Computed values

r2SCAN gives substitutional indium on the zinc site (next to 4 S) in Mg2 S3 Se1 Zn2 in No. 160 (site fraction 1/8) (remark: doubtful: the moment doesn't fit the electron count, so bands are partly filled on this k-mesh) a net spin moment of the cell of 0.706 μB and a largest spin moment on one atom of 0.154 μB.
HLE16 predicts that Sb substituting for Te (site 1 of 4) in In8Te4Se3S in P3m1 (1 in 12) (remark: doubtful: the moment doesn't fit the electron count, so bands are partly filled on this k-mesh) has a net spin moment of the cell of 0.640 μB and a largest spin moment on one atom of 0.065 μB.
PBEsol predicts that substitutional bismuth on the germanium site in CaGeO3 perovskite in No. 62 (site fraction 1/8) has a net spin moment of the cell of 0.996 μB and a largest spin moment on one atom of 0.142 μB.
r2SCAN predicts that substitutional nitrogen on the oxygen site (next to 3 Mg and 3 Zn) in magnesium zinc oxide (MgZn3O4) in No. 11 (site fraction 1/16) has a net spin moment of the cell of 1 μB and a largest spin moment on one atom of 0.470 μB.
LDA gives substitutional bismuth on the tin site in thallium tin chloride (TlSnCl3) in No. 161 (site fraction 1/6) (remark: doubtful: the moment doesn't fit the electron count, so bands are partly filled on this k-mesh) a net spin moment of the cell of 0.556 μB and a largest spin moment on one atom of 0.351 μB.
PBEsol predicts that substitutional rhodium on the zinc site in Ag2 O4 Si1 Zn1 in No. 7 (site fraction 1/4) has a net spin moment of the cell of 2.926 μB.
r2SCAN predicts that substitutional carbon on the nitrogen site (4-fold site) in La1 N2 O1 Ta1 in No. 11 (site fraction 1/12) has a net spin moment of the cell of 1 μB and a largest spin moment on one atom of 0.475 μB.
vdW-DF-cx gives substitutional nickel on the indium site in a sheet of indium gallium telluride (InGaTe2) (site fraction 1/9) (remark: doubtful: the moment doesn't fit the electron count, so bands are partly filled on this k-mesh) a net spin moment of the cell of 1.48 μB and a largest spin moment on one atom of 0.747 μB.
PBEsol predicts that substitutional palladium on the nickel site in wolframite-type NiMoO4 (site fraction 1/4) (remark: doubtful: the moment doesn't fit the electron count, so bands are partly filled on this k-mesh) has a net spin moment of the cell of 4.284 μB and a largest spin moment on one atom of 1.363 μB.
PBEsol+D3(BJ) gives a neutral Ba vacancy (site 2 of 2) in BaBiO3 in R3 (30-atom cell) (remark: doubtful) a net spin moment of the cell of 0.250 μB and a largest spin moment on one atom of 0.039 μB.
PBEsol predicts that substitutional selenium on the nitrogen site (next to 1 C) in alpha-CoC4N6 (site fraction 1/24) has a net spin moment of the cell of 5 μB and a largest spin moment on one atom of 1.451 μB.
rVV10 gives neutral lithium in an interstitial position in S5 Se5 Sn4 V1 in No. 156 (calculated in a cell of 45 atoms) (remark: doubtful: the cells may differ in a second way, such as a distortion that only some of them made, so their differences needn't come from the stated change) a net spin moment of the cell of 3.306 μB and a largest spin moment on one atom of 1.501 μB.
rMS-RPBEl gives a neutral aluminum-on-arsenic antisite (site 2 of 4) in Al3 As4 In4 Sb3 in No. 8 (calculated in a cell of 42 atoms) (remark: doubtful: the moment doesn't fit the electron count, so bands are partly filled on this k-mesh) a net spin moment of the cell of 1.022 μB and a largest spin moment on one atom of 0.065 μB.
r2SCAN+D3(BJ) predicts that a neutral phosphorus vacancy in H1 Mg1 Na3 O8 P2 in No. 2 (calculated in a cell of 45 atoms) has a net spin moment of the cell of 1 μB and a largest spin moment on one atom of 0.841 μB.
LDA predicts that a neutral indium-on-sulfur antisite in Ga3 In1 S1 Te3 in No. 156 (calculated in a cell of 32 atoms) (remark: doubtful: the moment doesn't fit the electron count, so bands are partly filled on this k-mesh) has a net spin moment of the cell of 0.774 μB and a largest spin moment on one atom of 0.199 μB.
optB86b-vdW predicts that Cd substituting for Ti in tetragonal SrTiO3 in I4/mcm (1 in 8) (remark: doubtful: the moment doesn't fit the electron count, so bands are partly filled on this k-mesh) has a net spin moment of the cell of 0.862 μB and a largest spin moment on one atom of 0.045 μB.
r2SCAN predicts that neutral hydrogen in an interstitial position in lithium calcium hafnium fluoride (Li2CaHfF8) in No. 82 (calculated in a cell of 24 atoms) has a net spin moment of the cell of 1 μB and a largest spin moment on one atom of 0.720 μB.
DSH predicts that substitutional mercury on the gallium site in barium indium gallium oxide (Ba2InGaO5) in No. 46 (site fraction 1/4) (remark: doubtful) has a net spin moment of the cell of 1 μB.
r2SCAN predicts that a neutral aluminum vacancy (site 3 of 3) in scandium aluminum nitride (Sc4Al3N7) in No. 8 (calculated in a cell of 42 atoms) (remark: doubtful: the moment doesn't fit the electron count, so bands are partly filled on this k-mesh) has a net spin moment of the cell of 1.518 μB and a largest spin moment on one atom of 0.387 μB.
BEEF-vdW predicts that substitutional titanium on the indium site (site 2 of 2) in ε-InSe (site fraction 1/16) has a net spin moment of the cell of 0.985 μB and a largest spin moment on one atom of 0.745 μB.
LDA gives a neutral silver vacancy (site 2 of 2) in Ag2 Br6 Na1 Sb1 in No. 146 (calculated in a cell of 30 atoms) (remark: doubtful: the moment doesn't fit the electron count, so bands are partly filled on this k-mesh) a net spin moment of the cell of 0.765 μB and a largest spin moment on one atom of 0.080 μB.
PBEsol gives Ge substituting for In (next to 3 As and 1 P) in In2Al4P3As3 in P3m1 (1 in 8) (remark: doubtful: the moment doesn't fit the electron count, so bands are partly filled on this k-mesh) a net spin moment of the cell of 0.556 μB and a largest spin moment on one atom of 0.069 μB.
PBEsol predicts that Br substituting for O (next to 1 Fe) in K2NaFeO3 in Cmme (1 in 12) has a net spin moment of the cell of 1 μB and a largest spin moment on one atom of 3.391 μB.
PBEsol gives a neutral cobalt vacancy in sodium gold cobalt oxide (Na2AuCoO4) in No. 38 (calculated in a cell of 32 atoms) (remark: not the ground state) a net spin moment of the cell of 7 μB and a largest spin moment on one atom of 1.703 μB.